## a-HfO$_{2}$ with an OH site density of 6.7 sites/nm², reaction O-H* + acetone → O-(acetone·H)*, lateral cell area 1.19 nm², under 10 Pa of gas
transition-state theory on rev-vdW-DF2//r2SCAN+rVV10 results
remark: this method missed its lab check on sticking probabilities; a lower path may exist; includes a surface proton's move; one patch of a glass that a learned potential made; the product can fall back, so it assumes a further step that takes 1 s; with estimated vibrations
log10 of the net rate per site in s⁻¹, ignoring competing reactions (150 °C): -10.9
log10 of the net rate per site in s⁻¹, ignoring competing reactions (250 °C): -11.8
log10 of the net rate per site in s⁻¹, ignoring competing reactions (350 °C): -12.4
log10 of the net rate per site in s⁻¹, ignoring competing reactions (450 °C): -12.8

## clean TiN(100) surface, reaction RuCpEt(CO)2 → Ru(C5H5)Et(CO)* + CO* (RuCpEt(CO)2 = dicarbonyl(cyclopentadienyl)(ethyl)ruthenium) at a full inhibitor layer of butanethiol (bound by BuSH → C4H9S* + ½ H2; 5.6 per nm²), lateral cell area 1.78 nm², under 10 Pa of gas
transition-state theory on rev-vdW-DF2//r2SCAN+rVV10 results
remark: not checked against measurements; a structure isn't fully relaxed; from a constrained structure, not a true saddle; its electronic state is in doubt; other bonds change too; the final products' energy is unknown; the reference layer relaxed to a lower form; with estimated vibrations
log10 of the net rate per site in s⁻¹, ignoring competing reactions (150 °C): -66.1
log10 of the net rate per site in s⁻¹, ignoring competing reactions (250 °C): -53.9
log10 of the net rate per site in s⁻¹, ignoring competing reactions (350 °C): -45.5

## clean Ru(0001), reaction HfCp(NMe2)3 → C11H22HfN3* + H* (by C-H scission; HfCp(NMe2)3 = (cyclopentadienyl)tris(dimethylamido)hafnium) at a full inhibitor layer of octylphosphonic acid (bound by OctPO3H2 → PC8H18O3* + ½ H2; 5.7 per nm²), less one molecule per cell,, lateral cell area 1.57 nm², under 10 Pa of gas
transition-state theory on r2SCAN+rVV10 results
remark: not checked against measurements; from a constrained structure, not a true saddle; the final products' energy is unknown; the inhibitors move aside, over an unknown barrier; the reference layer relaxed to a lower form; with estimated vibrations
log10 of the net rate per site in s⁻¹, ignoring competing reactions (150 °C): -77.3
log10 of the net rate per site in s⁻¹, ignoring competing reactions (250 °C): -63.9
log10 of the net rate per site in s⁻¹, ignoring competing reactions (350 °C): -54.7

## clean Cu(111), reaction Ru(dmpd)2 → Ru(dmpd)* + dmpd* (Ru(dmpd)2 = bis(2,4-dimethylpentadienyl)ruthenium) at a full inhibitor layer of butanethiol (bound by BuSH → C4H9S* + ½ H2; 6.1 per nm²), less one molecule per cell,, lateral cell area 1.48 nm², under 10 Pa of gas
transition-state theory on r2SCAN+rVV10 results
remark: not checked against measurements; a surface atom is drawn up, over an unknown barrier; from a constrained structure, not a true saddle; its electronic state is in doubt; the final products' energy is unknown; with estimated vibrations
log10 of the net rate per site in s⁻¹, ignoring competing reactions (150 °C): -56.9
log10 of the net rate per site in s⁻¹, ignoring competing reactions (250 °C): -46.2
log10 of the net rate per site in s⁻¹, ignoring competing reactions (350 °C): -38.8

## a-SiO$_{2}$ with an OH site density of 4.1 sites/nm², reaction CCTBA → Co2(CO)5(C6H10)* + CO (CCTBA = dicobalt hexacarbonyl tert-butylacetylene), lateral cell area 1.45 nm², under 10 Pa of gas
transition-state theory on ωB97M-V//r2SCAN+rVV10 results
remark: r2SCAN+rVV10 missed its lab check on sticking probabilities; an approximate top, which may be no true saddle; an unconfirmed saddle; its electronic state is in doubt; one patch of a glass that a learned potential made; the saddle may be that of another motion; the slab has a lower form; with estimated vibrations
log10 of the net rate per site in s⁻¹, ignoring competing reactions (150 °C): -5.0
log10 of the net rate per site in s⁻¹, ignoring competing reactions (250 °C): -4.2
log10 of the net rate per site in s⁻¹, ignoring competing reactions (350 °C): -3.6
log10 of the net rate per site in s⁻¹, ignoring competing reactions (450 °C): -3.1

## bare W(110), reaction Hf(MeCp)2Me2 → C14H19Hf* + H* (by C-H scission; Hf(MeCp)2Me2 = dimethylbis(methylcyclopentadienyl)hafnium) at a full inhibitor layer of acetic acid (bound by AcOH → C2H3O2* + ½ H2; 7.4 per nm²), less one molecule per cell,, 1.48 nm² cell, gas at 10 Pa
transition-state theory on rev-vdW-DF2//r2SCAN+rVV10 results
remark: not checked against measurements; a product has no bond to the surface, and might desorb; assumes that the H is carried off; its electronic state is in doubt; with estimated vibrations
log10 of the net rate per site in s⁻¹, ignoring competing reactions (150 °C): -27.3
log10 of the net rate per site in s⁻¹, ignoring competing reactions (250 °C): -22.7
log10 of the net rate per site in s⁻¹, ignoring competing reactions (350 °C): -19.5

## clean Mo(110), reaction C4H9S* → C4H9* + S* at a full inhibitor layer of butanethiol (bound by BuSH → C4H9S* + ½ H2; 5.9 per nm²), 1.54 nm² periodic slab model
transition-state theory on r2SCAN+rVV10 results
remark: this method missed its lab check on layers' densities and losses; a structure isn't fully relaxed; the loss may only thin the layer; the product can fall back, so it assumes a further step that takes 1 s; the products may lie far above their lowest places; with estimated vibrations
log10 of the net rate per site in s⁻¹, ignoring competing reactions (150 °C): 2.9
log10 of the net rate per site in s⁻¹, ignoring competing reactions (250 °C): 2.6
log10 of the net rate per site in s⁻¹, ignoring competing reactions (350 °C): 2.1
log10 of the net rate per site in s⁻¹, ignoring competing reactions (450 °C): 1.8